the aqueous cleavage of the Si-Si bond of Si(OH)3-SiH2BH3⁻ (a cluster model of boron-doped silicon) by OH⁻, 3 further explicit waters, etchant at 1 mol/L, associative path
functional: ωB97M-V/SMD//B3LYP-D4
remark: this method missed its lab check; continuum solvation is poor at so high a charge
E$_{el}$(reactant complex) − E$_{el}$(separated reactants): -75.9 kJ mol⁻¹
electronic energy of transition state 1 (silicon–oxygen bond formation) referenced to the infinitely separated reactants: -28.1 kJ mol⁻¹
electronic energy of the adduct intermediate relative to the separated reactants: -49.5 kJ mol⁻¹
SCF energy of TS2 relative to the separated reactants, Si-Si bond rupture with H transfer: -0.1 kJ mol⁻¹
electronic energy of the product complex relative to the isolated reactants: -189.9 kJ mol⁻¹